| compound | space group | system | method | remark | result | observed |
|---|---|---|---|---|---|---|
| Bi2CN2O2 | P-3m1 | - | vdW-DF-C09 | - | calculated smallest direct gap 2.278 eV | - |
| SnMgSe2 | Pmc21, orthorhombic | on the lattice of PbMgSe2 | DD-r²SCANH | - | calculated smallest direct gap 2.624 eV | - |
| In2Se5 | Cc | -3% uniaxial strain along [100], other dimensions held | HSE06+D3(BJ) | - | calculated smallest direct gap 2.101 eV | - |
| Zr3TiS8 | R-3m | at 2 GPa | r²SCAN0 | - | calculated smallest direct gap 1.953 eV | - |
| PbAu2SiSe4 | I222, orthorhombic | - | HSE06 | - | calculated smallest direct gap 2.182 eV; hole mass (harmonic mean over directions) 0.718 m_e | - |
| BaCa2GaO4F | I4/mcm, tetragonal | - | PBEsol | - | calculated smallest direct gap 4.342 eV | - |
| Ti2PtNiSi2 | R3m, rhombohedral | +2.4% uniaxial strain along [11-20], other dimensions held | r²SCAN | - | calculated smallest direct gap 1.350 eV | - |
| Sr2Y2O5 | P4/mmm, tetragonal | - | HSE06 | - | calculated smallest direct gap 3.901 eV | - |
| CS2 | Cmce, orthorhombic | at 2 GPa | LDA | - | calculated smallest direct gap 1.950 eV | - |
| Ga3PAs2 | I-4m2, tetragonal | - | PBE0 | - | calculated smallest direct gap 2.217 eV | - |
| SnSe2 | R-3m | - | rev-vdW-DF2 | doubtful: two programs disagree under rev-vdW-DF2 | calculated smallest direct gap 0.270 eV | SnSe2 (CdI2 type, P-3m1): smallest direct gap 1.62 eV (single crystal, 300 K, forbidden direct transitions, optical absorption edge) |
| Ge3Cl8 | F-43c, cubic | at 6 GPa | evGW0@r²SCAN | - | calculated smallest direct gap 6.731 eV | - |